Computed values

Compound, Symmetry, System, Method, Remark, Result
In7P6As, "R3m, no. 160", biaxially strained by -0.8% in the (0001) plane, PET-OMat-S (machine-learned potential), -, energy difference ΔE with respect to the unstrained lattice 1.342 meV/atom; mean in-plane stress (negative in compression) -1.009 GPa
BaPbN2C2S2Cl2, "Pm, no. 6", -0.8% [010] uniaxial strain, DFT-PBEsol, -, energy difference ΔE with respect to the unstrained lattice 0.154 meV/atom; stress along the uniaxial loading direction (positive for tension) -0.215 GPa
Mg2Al5, "I4/mmm, no. 139", +2.4% [110] uniaxial strain, PET-OMAD-S (machine-learned potential), -, energy difference ΔE with respect to the unstrained lattice 1.799 meV/atom; stress along the uniaxial loading direction (positive for tension) 1.366 GPa
InGa3Al2P6, "P-4m2, no. 115", biaxially strained by -1% in the (110) plane, GFN1-xTB (tight binding), -, energy difference ΔE with respect to the unstrained lattice 1.458 meV/atom; mean in-plane stress (negative in compression) -1.061 GPa
orthorhombic tridymite (silicon(IV) oxide), "C2221, no. 20", "under uniaxial strain of +1.5% in the [100] direction, other dimensions fixed", WC, -, energy difference ΔE with respect to the unstrained lattice 0.630 meV/atom; stress along the uniaxial loading direction (positive for tension) 0.941 GPa
wurtzite indium mononitride, -, "+1.5% biaxial strain in (10-10), no Poisson relaxation", GFN1-xTB (tight binding), -, energy difference ΔE with respect to the unstrained lattice 4.181 meV/atom; mean in-plane stress (negative in compression) 2.478 GPa
HfZrO4 (hafnium zirconate), "P21, no. 4", "+2.4% biaxial strain in (001), no Poisson relaxation", PET-OMAD-S (machine-learned potential), -, energy difference ΔE with respect to the unstrained lattice 19.93 meV/atom; mean in-plane stress (negative in compression) 11.68 GPa
InAlSb2, "P3m1, no. 156", sheared by +3.6% between the [11-20] and [0001] axes, PET-OMat-S (machine-learned potential), -, energy difference ΔE with respect to the unstrained lattice 2.444 meV/atom; τ 0.650 GPa
ZrVTa2Ti2C6, "P3m1, no. 156", biaxially strained by -1% in the (0001) plane, DFT-PBE, doubtful: it includes the strain energy of another functional's geometry, energy difference ΔE with respect to the unstrained lattice 11.08 meV/atom
W2Mo2S7Te, "P3m1, no. 156", biaxially strained by +1.5% in the (0001) plane, PBE+D3(BJ), -, energy difference ΔE with respect to the unstrained lattice 6.515 meV/atom; mean in-plane stress (negative in compression) 3.911 GPa
SrCaTi2O6, "I-42m, no. 121", biaxially strained by -1.6% in the (001) plane, DFT-PBEsol, -, energy difference ΔE with respect to the unstrained lattice 6.245 meV/atom; mean in-plane stress (negative in compression) -5.333 GPa
In3P2Sb, "Imm2, no. 44", sheared by +4.5% between the [010] and [100] axes, BLYP, -, energy difference ΔE with respect to the unstrained lattice 3.409 meV/atom; τ 0.764 GPa